DFT results

formula; symmetry; method; result
KCuF4; #14; DFT-r2SCAN; "largest atom-resolved magnetic moment 1.12 μB; saturation magnetisation μ_0M_s 0.00 T; energy change from FM to the most stable non-FM ordering -163 meV per magnetic atom"
CrFe4Si3; #229; DFT-PBE; "largest atom-resolved magnetic moment 1.76 μB; saturation magnetisation μ_0M_s 0.00 T; energy change from FM to the most stable non-FM ordering -8 meV per magnetic atom"
NaCrH3; #62; DFT-r2SCAN; "largest atom-resolved magnetic moment 2.14 μB; saturation magnetisation μ_0M_s 0.00 T; unsigned degree of spin polarisation at EF 0.0 %"
U7Sn2B10; #164; DFT-PBE; "largest atom-resolved magnetic moment 1.70 μB; saturation magnetisation μ_0M_s 0.08 T; unsigned degree of spin polarisation at EF 11 %; energy change from FM to the most stable non-FM ordering 0.0 meV per magnetic atom"